AlPtZr in P-62m, No. 189 by DFT-r2SCAN (remark: doubtful: it relaxed to a cell whose proportions differ from the given one's by over 8%) → computed energy band gap 0.00 eV